Relaxed structures from a DFT study of interstitial O near the interface of Al2O3 on As-terminated In0.5Ga0.5As(001)

They can include metastable forms and reference structures, such as a clean host or a free molecule. Learned potentials proposed many of the starting structures, and made any amorphous part.

A periodic cell (Al58As56Ga24H4In24O82, charge -1, net moment 1 μB), relaxed in r2SCAN:
248
Lattice="11.849 0 0 0 11.7451 0 -0.5169 -0.4714 31.2563" pbc="T T T"
As 0.905 0.748 0.245
As 7.937 2.103 0.176
As 4.16 4.764 0.221
As 8.131 7.809 0.26
As 10.691 4.937 0.43
H 5.262 5.803 0.355
As 0.719 6.594 0.494
As 9.627 9.77 0.613
As 3.469 9.401 0.666
In -0.014 2.824 1.544
In 5.815 8.789 1.55
Ga 2.669 11.536 1.609
Ga 8.543 0.08 1.716
In 5.763 3.011 1.657
Ga 2.659 5.798 1.904
Ga 9.037 6.026 1.878
In 11.731 8.703 1.868
As 4.145 1.385 3.003
As 10.107 1.465 3.089
As 7.425 4.487 3.104
As 4.224 7.267 3.188
As 7.286 10.252 3.193
As 1.45 4.19 3.285
As 1.427 10.21 3.319
As 10.18 7.386 3.513
In 5.704 0.008 4.631
Ga 8.734 2.913 4.57
In 11.623 -0.026 4.659
Ga 2.894 2.817 4.661
In 5.765 5.8 4.687
Ga 2.854 8.724 4.68
In 11.764 5.731 4.766
Ga 8.694 8.85 4.761
As 1.464 1.4 6.111
As 7.372 1.449 6.076
As 4.179 10.244 6.139
As 4.214 4.295 6.156
As 10.069 4.317 6.152
As 1.503 7.267 6.164
As 7.332 7.321 6.152
As 10.083 10.279 6.198
Ga 2.821 -0.036 7.599
Ga 8.729 0.013 7.607
In -0.125 2.874 7.603
In 5.823 2.877 7.634
Ga 2.85 5.797 7.604
Ga 8.721 5.849 7.59
In -0.126 8.759 7.602
In 5.773 8.796 7.646
As 4.203 1.419 9.087
As 10.115 1.432 9.084
As 1.472 4.357 9.069
As 7.383 4.391 9.089
As 4.189 7.273 9.071
As 10.1 7.299 9.06
As 1.461 10.264 9.055
As 7.388 10.285 9.082
Ga 2.852 2.913 10.544
Ga 8.771 2.928 10.533
In -0.171 5.797 10.524
Ga 2.838 8.791 10.485
Ga 8.76 8.808 10.534
In -0.113 -0.021 10.562
In 5.835 0.01 10.593
In 5.75 5.814 10.587
As 1.389 7.374 11.889
As 1.494 1.468 12.017
As 10.163 4.29 12.049
As 7.386 7.309 11.968
As 4.249 10.206 11.955
As 10.132 10.281 12.023
As 7.407 1.541 12.059
As 4.168 4.345 12.094
Ga 2.884 -0.067 13.372
Ga 8.719 5.783 13.386
Ga 2.731 5.968 13.351
Ga 8.853 0.117 13.484
In -0.161 8.754 13.494
In 5.871 8.808 13.501
In -0.063 2.861 13.619
In 5.79 2.911 13.662
As 4.152 7.31 14.798
As 9.973 7.258 14.849
As 1.48 10.314 14.798
As 7.56 10.337 14.855
As 4.223 1.26 14.967
As 7.429 4.459 15.049
As 1.319 4.681 14.959
As 10.239 1.433 15.193
Ga 2.949 8.935 16.224
Ga 8.839 8.845 16.347
In 5.806 -0.237 16.355
Ga 8.791 3.004 16.531
In 5.613 5.827 16.454
In 11.475 5.95 16.507
In 0.002 -0.211 16.634
As 3.235 4.426 16.563
Ga 3.197 2.041 17.166
As 0.856 8.043 17.483
As 6.664 8.04 17.506
H 8.434 0.442 17.802
As 7.324 1.469 17.792
As 10.721 9.495 17.931
As 4.715 9.651 17.856
As 2.172 0.104 18.097
As 10.102 4.522 18.267
Al 3.136 4.295 18.947
H 1.185 7.742 18.931
O 3.944 2.759 18.976
O 9.609 11.436 19.716
O 1.528 4.527 19.75
O 6.943 5.881 19.782
O -0.007 1.865 19.859
Al -0.05 3.66 19.888
Al 6.944 7.82 19.911
Al 8.695 5.694 19.966
O 6.929 9.589 20.214
O 4.6 0.364 20.335
Al 1.506 0.901 20.284
Al 7.401 1.763 20.259
O 3.913 5.251 20.276
Al 10.371 1.041 20.403
O 8.787 7.47 20.429
O 9.109 2.32 20.463
Al 8.326 10.629 20.493
Al 4.329 2.027 20.563
O 6.058 2.832 20.687
Al 5.64 10.824 20.675
Al 5.535 5.7 20.812
O 7.171 0.143 20.976
Al 2.237 5.717 21.026
O 5.498 7.467 21.102
O 2.527 2.071 21.163
O 0.801 -0.263 21.354
O 2.647 7.439 21.398
O 11.208 3.671 21.617
O 8.808 4.888 21.566
O 0.495 6.12 21.684
Al 9.746 8.201 21.777
O 11.483 8.651 21.877
O 9.121 9.879 21.907
Al 9.35 3.237 22.017
Al 4.148 8.253 22.005
O 4.704 9.991 22.011
O 10.393 0.844 22.234
Al 6.147 3.269 22.447
O 6.266 5.084 22.365
Al 1.075 7.659 22.386
Al 0.511 10.182 22.398
O 4.457 2.657 22.534
O 2.306 4.716 22.481
O 7.775 2.457 22.603
Al 2.716 3.029 22.69
Al 0.442 4.659 22.735
Al 7.931 5.744 22.872
O 9.058 7.136 23.046
O 1.875 9.302 23.011
Al 9.713 11.096 23.026
Al 11.41 1.92 23.254
O 1.031 2.889 23.387
Al 4.748 10.947 23.57
O 10.061 2.945 23.738
O 4.059 7.679 23.724
O 5.868 0.693 23.793
O 11.223 10.585 23.768
O 8.428 -0.085 24.034
Al 7.453 1.431 24.025
O 3.483 0.499 24.109
O 1.211 7.264 24.126
O 6.15 3.143 24.342
O 8.338 4.757 24.322
O -0.368 5.11 24.332
O 6.072 9.924 24.345
Al 4.622 1.925 24.41
O 6.957 6.719 24.499
Al 2.53 8.537 24.555
O 0.2 1.17 24.719
O 3.15 3.157 24.659
Al 8.665 7.479 24.779
O 8.895 9.16 24.831
O 3.709 9.941 24.83
Al 9.966 4.303 24.924
Al 5.238 7.077 24.864
Al 7.666 10.309 24.952
Al 6.651 4.743 25.056
Al 1.506 2.332 25.24
O 4.953 5.375 25.285
Al 0.737 6.095 25.347
Al -0.165 11.341 25.294
Al 2.962 -0.339 25.661
O 7.889 1.638 25.796
Al 3.494 4.505 25.815
O 1.302 10.626 25.887
O 2.359 5.779 25.989
O 9.586 6.671 26
Al 5.256 9.806 25.973
O 2.401 1.21 26.344
O 4.903 1.947 26.256
O 0.863 3.502 26.329
O 5.233 8.051 26.346
O 2.231 8.357 26.33
O 10.392 0.113 26.433
O 9.831 3.438 26.469
Al 9.483 1.666 26.611
O 6.992 10.248 26.591
Al 6.527 2.381 26.668
O 6.81 4.147 26.712
O 4.343 11.047 26.885
O 0.252 6.696 26.956
O 11.096 9.208 27.216
Al 10.505 7.502 27.258
Al 1.101 9.474 27.322
Al 3.476 1.962 27.543
O 3.438 3.779 27.477
Al 2.104 6.912 27.494
Al 10.617 10.81 27.913
Al 1.057 3.57 28.042
Al 5.149 7.585 28.076
Al 7.666 9.969 28.199
O 6.869 1.994 28.336
Al 9.655 3.691 28.301
Al 6.724 4.84 28.326
O 3.793 6.472 28.262
O 8.422 8.409 28.277
O 9.348 1.908 28.385
O 0.446 11.055 28.374
O 6.552 6.575 28.464
O 9.021 11.09 28.607
Al 4.728 11.162 28.643
O 1.831 2.068 28.684
O 11.307 4.064 28.738
O 1.644 5.229 28.732
O 1.74 8.399 28.672
O 8.423 4.888 28.786
O 4.666 9.119 28.821
O 4.443 1.279 28.905
O 10.306 6.732 28.873
Al 3.578 4.833 28.974
O 6.537 11.119 29.014
Al 7.957 0.772 29.134
Al 8.415 6.836 29.104
O 5.397 4.058 29.183
O 2.949 11.001 29.205
Al 1.52 0.397 29.352
Al -0.119 5.703 29.362
Al 5.674 2.317 29.631
Al 3.013 9.245 29.596
H 9.525 9.49 30.434

A periodic cell (Al58As56Ga24H4In24O82, charge -2), relaxed in r2SCAN:
248
Lattice="11.849 0 0 0 11.7451 0 -0.5169 -0.4714 31.2563" pbc="T T T"
As 0.88 0.713 0.242
As 7.966 2.14 0.192
As 4.145 4.731 0.218
As 8.118 7.767 0.269
As 10.625 4.837 0.409
H 5.247 5.758 0.427
As 0.646 6.508 0.504
As 9.612 9.723 0.631
As 3.435 9.348 0.659
In 5.779 8.734 1.548
In 11.786 2.756 1.558
In 5.741 2.932 1.644
Ga 2.626 11.47 1.613
Ga 8.525 0.035 1.701
Ga 2.614 5.722 1.895
Ga 8.996 5.936 1.868
In 11.688 8.614 1.891
As 4.117 1.3 2.982
As 10.078 1.382 3.099
As 7.381 4.407 3.105
As 4.188 7.184 3.171
As 7.268 10.182 3.176
As 1.425 4.103 3.278
As 1.39 10.126 3.315
As 10.135 7.281 3.512
Ga 8.689 2.817 4.565
In 5.663 11.652 4.614
Ga 2.859 2.707 4.651
In 5.713 5.704 4.683
Ga 2.816 8.624 4.666
In 11.577 11.612 4.665
In 11.726 5.626 4.759
Ga 8.647 8.743 4.754
As 1.441 1.27 6.099
As 7.338 1.33 6.053
As 4.183 4.168 6.141
As 10.042 4.196 6.132
As 1.473 7.153 6.143
As 7.297 7.204 6.142
As 4.151 10.124 6.114
As 10.047 10.151 6.186
In 5.784 2.732 7.623
In 11.696 2.745 7.582
Ga 2.811 5.663 7.58
Ga 8.693 5.714 7.572
In 11.682 8.619 7.594
In 5.732 8.673 7.634
Ga 2.783 11.55 7.593
Ga 8.682 11.621 7.588
As 10.086 1.285 9.034
As 1.439 4.225 9.04
As 4.158 7.125 9.036
As 10.073 7.145 9.044
As 4.179 1.245 9.058
As 7.361 4.241 9.052
As 1.44 10.08 9.054
As 7.361 10.135 9.063
Ga 2.823 2.747 10.488
Ga 8.747 2.766 10.493
In 5.735 5.673 10.541
In 11.652 5.652 10.529
Ga 2.793 8.567 10.509
Ga 8.72 8.635 10.524
In -0.165 11.556 10.511
In 5.789 11.566 10.591
As 1.433 1.321 11.922
As 4.219 9.982 11.94
As 7.405 1.352 11.99
As 10.109 4.138 12.005
As 4.187 4.154 12.003
As 1.41 7.107 11.964
As 7.356 7.127 11.962
As 10.114 10.085 11.973
Ga 2.841 11.536 13.25
Ga 8.815 -0.104 13.429
Ga 2.741 5.586 13.422
Ga 8.688 5.605 13.407
In -0.119 2.711 13.546
In 5.784 8.535 13.533
In -0.163 8.586 13.466
In 5.851 2.784 13.571
As 1.48 10.179 14.727
As 4.161 1.192 14.751
As 10.01 7.064 14.82
As 7.45 10.156 14.774
As 4.081 7 14.875
As 10.192 1.24 15.044
As 1.453 4.173 15.042
As 7.404 4.296 15.087
Ga 2.917 8.782 16.159
Ga 8.792 8.694 16.269
In 5.679 11.443 16.257
Ga 2.813 2.472 16.408
In -0.222 5.72 16.391
Ga 8.822 2.775 16.535
In -0.037 11.433 16.53
In 5.603 5.645 16.587
As 0.813 7.93 17.389
H 8.48 -0.111 17.543
As 6.627 7.93 17.521
As 7.488 1.036 17.643
As 2.149 0.501 17.745
As 4.568 3.479 17.739
As 4.67 9.532 17.748
As 10.686 9.405 17.83
As 10.16 4.404 18.089
H 1.144 7.63 18.839
O 7.456 3.546 19.056
Al 3.066 3.978 19.466
Al 8.247 4.911 19.637
O 1.458 4.703 19.785
O 0.053 1.968 19.904
Al 7.44 2.016 19.941
Al -0.102 3.752 19.858
O 6.937 6.068 19.942
O 9.77 11.375 19.86
Al 1.615 1.052 20.042
Al 7.061 7.937 19.963
O 6.858 9.732 20.158
O 4.402 0.325 20.398
Al 10.465 1.061 20.443
O 8.765 7.939 20.431
O 9.189 2.267 20.534
Al 8.317 10.717 20.509
O 2.759 2.503 20.59
O 3.854 5.226 20.574
Al 5.672 10.956 20.704
O 7.162 0.31 20.837
Al 4.428 1.916 20.927
O 5.989 2.683 20.883
Al 5.488 5.853 20.912
Al 2.164 5.902 21.053
O 5.464 7.597 21.177
O 1.071 -0.079 21.263
O 8.799 4.805 21.4
O 2.64 7.592 21.443
O 11.251 3.812 21.626
O 0.414 6.431 21.606
Al 9.722 8.412 21.768
O 11.483 8.941 21.907
Al 9.376 3.227 22.032
Al 4.156 8.398 22.06
O 4.764 10.113 22.09
O 9.03 10.056 22.051
O 10.515 0.968 22.305
O 6.294 5.136 22.392
Al 1.057 7.913 22.387
Al 0.616 10.444 22.365
Al 6.197 3.308 22.532
O 2.025 4.856 22.549
O 4.333 2.684 22.628
Al 0.209 5.033 22.626
Al 8.036 5.758 22.642
O 7.837 2.553 22.748
Al 2.721 3.327 22.922
O 9.068 7.185 22.988
O 1.915 9.486 23.036
Al 9.785 11.239 23.057
Al 11.442 2.051 23.376
O 1.28 2.484 23.39
Al 4.804 11.042 23.639
O 10.13 3.154 23.743
O 5.905 0.821 23.798
O 4.05 7.797 23.777
O 11.344 10.824 23.786
O 8.518 -0.039 24.147
Al 7.525 1.439 24.062
O 1.206 7.417 24.111
O 3.552 0.585 24.199
O 8.338 4.927 24.235
O -0.348 5.253 24.314
O 6.076 3.302 24.371
O 6.129 10.048 24.422
Al 4.642 2.031 24.487
Al 2.542 8.671 24.574
O 3.17 3.344 24.735
O 6.924 6.845 24.661
Al 8.654 7.437 24.743
Al 5.218 7.216 24.946
O 8.938 9.109 24.929
O 3.748 10.038 24.893
O -0.069 1.466 25.039
Al 9.939 4.528 24.966
Al 6.647 4.93 25.012
Al 7.759 10.312 25.019
Al 1.504 2.416 25.296
O 4.937 5.512 25.343
Al 0.789 6.213 25.328
Al -0.176 -0.235 25.374
Al 2.996 -0.248 25.714
O 7.928 1.764 25.8
Al 3.511 4.647 25.906
O 9.644 6.598 25.943
O 1.308 10.777 25.917
O 2.402 5.946 26.004
Al 5.306 9.931 26.04
O 4.931 2.067 26.313
O 0.95 3.684 26.33
O 2.204 8.487 26.34
O 2.429 1.322 26.368
O 5.204 8.191 26.422
O 10.307 0.09 26.49
O 9.85 3.56 26.464
Al 9.563 1.758 26.568
O 7.048 10.334 26.65
Al 6.573 2.527 26.659
O 6.846 4.289 26.678
O 0.273 6.773 26.942
O 4.373 11.166 26.941
Al 10.518 7.533 27.214
O 11.095 9.249 27.248
Al 1.085 9.579 27.334
O 3.437 3.884 27.543
Al 2.112 7.035 27.511
Al 3.501 2.064 27.588
Al 10.592 10.837 27.962
Al 1.092 3.683 28.053
Al 5.16 7.695 28.133
O 6.901 2.121 28.339
Al 9.673 3.777 28.291
Al 6.742 4.945 28.304
O 3.8 6.584 28.307
O 8.423 8.489 28.323
Al 7.678 10.055 28.271
O 9.386 1.987 28.354
O 0.435 11.129 28.379
O 6.561 6.673 28.478
O 1.822 2.15 28.698
O 11.329 4.148 28.732
O 1.742 8.503 28.682
O 9.035 11.153 28.718
Al 4.74 11.268 28.699
O 8.438 4.976 28.778
O 1.654 5.347 28.753
O 10.318 6.799 28.85
O 4.68 9.229 28.886
O 4.462 1.387 28.952
Al 3.599 4.945 29.024
O 6.544 11.228 29.045
Al 7.992 0.88 29.127
Al 8.427 6.906 29.121
O 5.428 4.172 29.192
O 2.952 11.1 29.246
Al -0.103 5.787 29.348
Al 1.504 0.475 29.368
Al 5.711 2.431 29.642
Al 3.012 9.337 29.621
H 9.537 9.424 30.458

A periodic cell (Al58As56Ga24H4In24O82), relaxed in r2SCAN:
248
Lattice="11.849 0 0 0 11.7451 0 -0.5169 -0.4714 31.2563" pbc="T T T"
As 0.933 0.729 0.232
As 4.129 4.691 0.196
As 7.946 2.079 0.254
As 8.122 7.73 0.262
As 10.649 4.814 0.394
H 5.238 5.711 0.401
As 0.67 6.484 0.497
As 3.479 9.346 0.637
As 9.61 9.689 0.638
In 11.805 2.742 1.567
In 5.802 8.706 1.553
Ga 2.655 11.456 1.607
Ga 8.531 -0.009 1.741
In 5.723 2.924 1.687
Ga 2.626 5.692 1.901
Ga 9.01 5.918 1.855
In 11.697 8.592 1.886
As 4.117 1.281 3.01
As 10.095 1.361 3.105
As 7.395 4.396 3.109
As 4.197 7.166 3.17
As 7.27 10.151 3.204
As 1.431 4.089 3.294
As 1.405 10.11 3.301
As 10.147 7.258 3.51
Ga 8.702 2.803 4.566
In 5.674 11.64 4.633
Ga 2.862 2.696 4.672
In 5.726 5.696 4.688
Ga 2.823 8.611 4.663
In 11.598 11.594 4.665
In 11.736 5.618 4.768
Ga 8.666 8.723 4.763
As 1.442 1.259 6.117
As 7.346 1.327 6.068
As 10.048 4.189 6.139
As 4.15 10.115 6.124
As 4.191 4.168 6.156
As 1.48 7.149 6.154
As 7.307 7.194 6.155
As 10.059 10.144 6.197
In 5.791 2.733 7.634
In 11.697 2.741 7.586
Ga 2.818 5.664 7.59
Ga 8.703 5.707 7.577
In 11.692 8.616 7.602
In 5.737 8.669 7.634
Ga 2.785 11.543 7.603
Ga 8.69 11.62 7.592
As 4.176 1.247 9.072
As 10.089 1.287 9.052
As 1.438 4.224 9.053
As 7.371 4.245 9.071
As 4.16 7.135 9.054
As 10.075 7.146 9.059
As 1.444 10.077 9.077
As 7.358 10.139 9.073
Ga 2.816 2.747 10.493
Ga 8.752 2.77 10.503
In 5.753 5.695 10.539
In 11.658 5.657 10.533
Ga 2.799 8.575 10.528
Ga 8.719 8.643 10.519
In -0.164 11.557 10.517
In 5.778 11.564 10.593
As 1.431 1.315 11.948
As 7.398 1.352 11.998
As 4.195 4.172 11.991
As 10.107 4.154 12.03
As 1.407 7.118 11.987
As 7.338 7.177 11.988
As 4.213 9.996 11.985
As 10.112 10.085 11.987
Ga 2.825 11.538 13.291
Ga 8.792 -0.119 13.411
Ga 2.771 5.609 13.401
Ga 8.686 5.656 13.384
In 5.831 2.791 13.541
In -0.162 8.602 13.484
In -0.12 2.715 13.55
In 5.788 8.584 13.59
As 4.178 1.194 14.781
As 9.995 7.088 14.85
As 1.458 10.193 14.797
As 4.064 7.029 14.914
As 7.459 10.211 14.874
As 10.178 1.201 15.041
As 1.517 4.162 15.01
As 7.364 4.354 15.044
Ga 2.886 8.785 16.221
Ga 8.768 2.768 16.327
In -0.159 5.712 16.285
Ga 8.814 8.717 16.32
In 5.665 11.484 16.349
Ga 2.832 2.473 16.404
In 5.596 5.679 16.601
In -0.065 11.432 16.604
As 0.784 7.892 17.455
As 6.604 7.96 17.533
As 7.339 1.337 17.739
H 8.424 0.278 17.766
As 2.103 0.576 17.795
As 4.554 3.501 17.8
As 4.656 9.559 17.822
As 10.323 4.129 17.869
As 10.68 9.384 17.925
O 9.252 5.308 18.672
H 1.114 7.55 18.895
Al 2.993 4.019 19.45
O 9.596 -0.235 19.758
O 1.386 4.712 19.754
Al -0.114 3.704 19.856
O 6.746 6.001 19.905
O 0.017 1.936 20.041
Al 6.814 7.932 19.957
Al 1.6 1.05 20.11
Al 8.482 5.835 20.066
Al 7.459 1.802 20.163
O 6.871 9.706 20.198
O 4.503 0.436 20.292
Al 10.382 1.066 20.513
O 9.133 2.381 20.5
O 8.648 7.587 20.503
Al 8.297 10.718 20.538
O 3.771 5.228 20.59
Al 4.501 2.059 20.717
O 2.72 2.552 20.665
O 6.114 2.864 20.702
Al 5.602 10.923 20.672
O 7.118 0.246 20.968
Al 5.384 5.858 20.976
Al 2.077 5.898 21.054
O 5.363 7.627 21.148
O 1.184 -0.115 21.321
O 2.576 7.573 21.43
O 11.09 3.957 21.515
O 8.68 5.017 21.636
O 0.34 6.445 21.612
Al 9.792 8.307 21.713
O -0.349 8.947 21.9
O 9.08 9.932 21.916
Al 9.314 3.384 21.993
O 4.681 10.133 22.037
Al 4.047 8.425 22.054
O 10.482 0.76 22.291
Al 1.033 7.888 22.428
Al 0.643 10.438 22.409
O 4.406 2.72 22.478
Al 6.17 3.387 22.46
O 1.929 4.793 22.496
O 6.191 5.197 22.463
Al 0.129 5.031 22.616
O 7.789 2.607 22.653
Al 2.686 3.231 22.706
Al 7.897 5.961 22.967
O 9.284 7.202 23.038
O 1.927 9.423 23.058
Al 9.723 10.902 23.244
Al 11.396 1.863 23.35
O 1.22 2.444 23.296
O 10.11 3.058 23.638
Al 4.77 11.036 23.607
O 5.87 0.794 23.747
O 4.068 7.765 23.743
O 11.402 10.786 23.851
O 8.455 0.075 24.029
Al 7.45 1.532 24.019
O 3.513 0.567 24.13
O 1.204 7.329 24.123
O 6.102 3.186 24.314
O 11.414 5.208 24.314
O 7.075 7.121 24.251
Al 4.617 1.993 24.432
O 8.292 4.894 24.408
O 6.115 10.06 24.384
O 3.205 3.341 24.602
Al 2.56 8.596 24.597
O 9.046 9.491 24.556
Al 8.797 7.769 24.663
Al 5.373 7.224 24.794
Al 9.939 4.323 24.897
O 3.745 10.014 24.867
O -0.055 1.455 25.037
Al 7.697 10.498 24.976
Al 6.659 4.655 25.12
Al 1.516 2.442 25.199
O 5.103 5.517 25.277
Al 0.809 6.075 25.338
Al -0.14 -0.236 25.43
Al 3.002 -0.25 25.685
O 7.876 1.699 25.819
Al 3.589 4.649 25.807
O 2.482 5.949 25.946
O 9.549 7.005 25.994
Al 5.3 9.888 26.005
O 1.345 10.78 25.956
O 0.978 3.761 26.217
O 2.434 1.353 26.285
O 4.92 2.014 26.263
O 5.31 8.129 26.324
O 9.85 3.477 26.443
O 2.225 8.478 26.351
O 10.299 0.066 26.499
Al 9.506 1.692 26.611
O 7.092 10.291 26.612
Al 6.535 2.355 26.781
O 6.803 4.117 26.764
O 0.292 6.723 26.918
O 4.401 11.16 26.888
Al 10.592 7.572 27.258
O 11.138 9.274 27.283
Al 1.129 9.591 27.366
Al 3.485 2.069 27.542
O 3.49 3.888 27.453
Al 2.138 7.012 27.49
Al 1.103 3.697 27.966
Al 10.608 10.845 28.007
Al 5.201 7.649 28.056
Al 9.685 3.736 28.304
O 3.829 6.559 28.264
Al 7.671 10.048 28.277
O 6.88 2.049 28.446
O 9.363 1.963 28.379
Al 6.749 4.876 28.354
O 6.583 6.61 28.424
O 8.385 8.497 28.395
O 0.449 11.162 28.383
O 1.831 2.164 28.615
O 11.348 4.137 28.665
O 1.68 5.325 28.703
O 1.756 8.47 28.683
O 9.032 11.143 28.735
Al 4.735 11.251 28.656
O 8.459 4.941 28.76
O 4.694 9.192 28.782
O 4.434 1.371 28.909
O 10.337 6.788 28.851
Al 3.612 4.92 28.981
O 6.528 11.204 29.027
Al 8.434 6.885 29.1
Al 7.985 0.834 29.221
O 5.414 4.129 29.217
O 2.959 11.062 29.189
Al -0.089 5.758 29.349
Al 1.539 0.49 29.356
Al 3.052 9.298 29.594
Al 5.648 2.387 29.719
H 9.526 9.41 30.465

A periodic cell (Al58As56Ga24H4In24O82), relaxed in r2SCAN:
248
Lattice="11.849 0 0 0 11.7451 0 -0.5169 -0.4714 31.2563" pbc="T T T"
As 0.932 0.747 0.228
As 7.945 2.08 0.239
As 4.141 4.719 0.206
As 8.125 7.751 0.26
As 10.668 4.862 0.404
H 5.248 5.748 0.382
As 0.69 6.527 0.493
As 3.482 9.374 0.641
As 9.61 9.713 0.635
In 11.819 2.777 1.558
In 5.808 8.737 1.553
Ga 2.664 11.492 1.6
Ga 8.534 0.022 1.74
In 5.734 2.964 1.682
Ga 2.637 5.735 1.903
Ga 9.02 5.96 1.862
In 11.708 8.635 1.881
As 4.122 1.327 3.009
As 10.098 1.408 3.102
As 7.404 4.438 3.109
As 4.202 7.211 3.179
As 7.268 10.193 3.206
As 1.432 4.135 3.296
As 1.412 10.157 3.302
As 10.154 7.31 3.512
In 5.676 -0.055 4.635
Ga 8.709 2.854 4.57
Ga 2.868 2.748 4.67
In 5.736 5.744 4.688
Ga 2.828 8.665 4.669
In 11.607 11.649 4.662
In 11.739 5.669 4.773
Ga 8.671 8.779 4.762
As 1.442 1.323 6.122
As 7.343 1.388 6.072
As 4.148 10.178 6.137
As 4.189 4.228 6.157
As 10.041 4.254 6.152
As 1.476 7.211 6.16
As 7.307 7.255 6.156
As 10.059 10.21 6.195
Ga 8.692 -0.057 7.592
In 5.79 2.802 7.637
In 11.699 2.808 7.591
Ga 2.817 5.727 7.59
Ga 8.696 5.782 7.591
In 5.741 8.732 7.639
In 11.689 8.688 7.604
Ga 2.784 11.616 7.613
As 4.166 1.336 9.086
As 10.082 1.362 9.057
As 1.429 4.303 9.061
As 7.352 4.323 9.086
As 4.152 7.202 9.055
As 10.066 7.233 9.071
As 1.43 10.159 9.085
As 7.36 10.212 9.078
In -0.175 -0.104 10.535
Ga 2.801 2.838 10.512
Ga 8.751 2.858 10.503
In 11.649 5.744 10.538
Ga 2.788 8.648 10.515
Ga 8.721 8.738 10.543
In 5.78 -0.097 10.586
In 5.726 5.768 10.564
As 1.406 1.418 11.969
As 7.403 1.436 11.996
As 10.1 4.244 12.036
As 4.141 4.277 12.041
As 1.382 7.222 11.993
As 7.333 7.254 11.991
As 4.201 10.078 11.956
As 10.107 10.189 12.033
Ga 2.806 -0.14 13.258
Ga 8.678 5.739 13.393
Ga 8.8 0.017 13.46
In 5.819 2.866 13.515
Ga 2.701 5.73 13.455
In -0.162 8.697 13.522
In -0.137 2.829 13.585
In 5.783 8.688 13.56
As 4.159 1.256 14.735
As 1.459 10.306 14.819
As 4.035 7.182 14.898
As 9.985 7.172 14.873
As 7.445 10.31 14.857
As 7.328 4.437 15.043
As 10.167 1.373 15.123
As 1.399 4.333 15.108
In 5.66 -0.168 16.342
Ga 2.843 2.643 16.305
Ga 2.887 8.902 16.251
Ga 8.839 8.86 16.295
Ga 8.712 2.929 16.451
In 11.521 5.821 16.507
In -0.02 -0.141 16.623
In 5.592 5.878 16.558
As 4.96 3.404 17.347
As 0.79 8.016 17.483
As 6.642 8.073 17.522
H 8.513 0.255 17.718
As 2.155 0.787 17.807
As 7.409 1.305 17.751
As 10.696 9.531 17.917
As 4.691 9.655 17.851
As 9.957 4.513 18.231
H 1.122 7.745 18.939
O 4.251 2.981 19.066
Al 2.874 3.811 19.637
O 1.342 4.634 19.719
O 9.594 -0.285 19.786
O 6.831 5.899 19.804
Al -0.237 3.707 19.856
Al 6.883 7.84 19.923
O -0.045 1.927 19.979
Al 8.587 5.694 19.969
Al 1.54 1.055 20.148
Al 7.514 1.705 20.194
O 6.907 9.605 20.229
O 4.526 0.379 20.351
O 8.74 7.469 20.411
O 9.16 2.305 20.548
O 3.755 5.181 20.478
Al 10.401 0.997 20.551
Al 4.553 2.044 20.613
Al 8.314 10.636 20.557
O 6.219 2.787 20.714
Al 5.616 10.846 20.662
O 2.593 2.445 20.861
Al 5.428 5.732 20.864
O 7.136 0.153 20.982
Al 2.094 5.855 21.026
O 5.409 7.501 21.079
O 1.071 -0.178 21.264
O 2.608 7.522 21.413
O 11.119 3.866 21.584
O 8.708 4.941 21.592
O 0.373 6.374 21.602
Al 9.824 8.214 21.675
O -0.332 8.864 21.87
O 9.11 9.836 21.916
Al 9.329 3.317 22.031
Al 4.119 8.318 22.018
O 4.711 10.032 22.026
O 10.487 0.708 22.33
O 4.44 2.703 22.428
O 6.215 5.127 22.39
Al 1.062 7.832 22.412
Al 0.617 10.372 22.394
Al 6.194 3.311 22.45
O 1.984 4.729 22.461
Al 0.189 4.958 22.628
O 7.816 2.545 22.693
Al 2.691 3.126 22.688
Al 7.897 5.886 22.913
O 9.274 7.133 22.997
O 1.91 9.382 23.052
O 1.2 2.422 23.345
Al 9.719 10.811 23.26
Al 11.383 1.826 23.386
Al 4.778 10.978 23.583
O 10.101 3.006 23.689
O 4.088 7.711 23.72
O 5.88 0.737 23.754
O 11.398 10.699 23.856
O 8.455 -0.008 24.036
Al 7.467 1.458 24.029
O 3.518 0.519 24.107
O 1.234 7.266 24.103
O 7.074 7.055 24.223
O 6.103 3.143 24.313
O 11.441 5.159 24.312
Al 4.63 1.945 24.421
O 8.298 4.852 24.382
O 6.116 9.995 24.376
O 3.219 3.277 24.596
Al 8.796 7.683 24.633
Al 2.571 8.551 24.573
O 9.041 9.407 24.555
Al 5.381 7.172 24.783
Al 9.946 4.304 24.907
O 3.749 9.966 24.851
Al 7.696 10.419 24.979
O -0.063 1.392 25.066
Al 6.67 4.61 25.107
Al 1.515 2.392 25.211
O 5.112 5.467 25.265
Al 0.828 6.03 25.331
Al -0.144 -0.305 25.43
Al 3.008 -0.297 25.669
O 7.896 1.652 25.817
Al 3.602 4.592 25.791
O 2.495 5.892 25.943
O 9.569 6.924 25.962
Al 5.297 9.836 25.994
O 1.351 10.733 25.954
O 0.982 3.709 26.228
O 2.445 1.301 26.281
O 4.933 1.96 26.258
O 5.313 8.076 26.315
O 2.232 8.426 26.33
O 9.854 3.45 26.45
O 10.292 0.002 26.496
Al 9.532 1.651 26.599
O 7.085 10.236 26.611
Al 6.55 2.315 26.763
O 6.817 4.079 26.755
O 0.305 6.676 26.908
O 4.402 11.109 26.878
Al 10.597 7.516 27.235
O 11.144 9.22 27.266
O 3.507 3.842 27.444
Al 1.136 9.539 27.353
Al 3.498 2.024 27.531
Al 2.151 6.966 27.477
Al 1.102 3.651 27.973
Al 5.207 7.605 28.049
Al 10.607 10.787 28.002
Al 9.689 3.696 28.298
Al 6.755 4.832 28.349
O 3.836 6.515 28.257
Al 7.672 10.005 28.274
O 9.378 1.918 28.371
O 6.893 2.007 28.429
O 6.59 6.567 28.425
O 8.395 8.454 28.378
O 0.446 11.106 28.386
O 1.84 2.119 28.609
Al 4.741 11.21 28.644
O 11.351 4.091 28.68
O 1.686 5.276 28.704
O 1.77 8.425 28.67
O 9.035 11.097 28.736
O 8.462 4.897 28.767
O 10.341 6.743 28.833
O 4.7 9.147 28.777
O 4.443 1.328 28.903
Al 3.617 4.876 28.971
O 6.532 11.165 29.024
Al 8.44 6.847 29.095
Al 7.998 0.798 29.208
O 5.419 4.084 29.213
O 2.962 11.024 29.173
Al 1.54 0.448 29.342
Al -0.087 5.718 29.351
Al 3.057 9.263 29.584
Al 5.664 2.342 29.701
H 9.521 9.434 30.463
